Computed values

| compound | system | functional | remark | BE(Ir 4f7/2) relative to the Fermi edge with single-line experimental calibration [eV] | iridium 4f7/2 core-electron binding energy shift (ΔCEBE) from the same level in the substrate [eV] |
|---|---|---|---|---|---|
| Ir(111), with a quarter layer of O in fcc hollows (2×2) | surface Ir atom (bonded to O and 9 Ir, and to Si of the adsorbate; 1.2 Å below the adsorbate-free surface's top heavy atom) beside intact adsorbed SiBr4, coverage 0.98 per nm² | PBEsol ΔSCF on r²SCAN+rVV10 geometries | its lab check passed, but had no case like this; at best metastable, as a reacted form is lower | 60.61 | -0.20 |